Calculated properties

r2SCAN+rVV10 run on α-Al2O3(0001) hydroxylated to 15.3 bridging OH/nm², reaction O-TiCl3* + H2O → O-TiCl2(OH)* + HCl (co-reactant's ligand exchange; following O-H* + TiCl4 → O-TiCl3* + HCl; the grafted Ti is bonded to one O and two OH of the surface), 1.37 nm² cell (remark: not checked against measurements) finished: reactant adsorption energy (negative if bound) = -0.80 eV, overall reaction energy ΔE (isolated reactants → isolated products) = 0.22 eV, reaction energy ΔE from non-interacting reactants to adsorbed products, desorption not included = -0.39 eV, energy required to desorb the gaseous product = 0.61 eV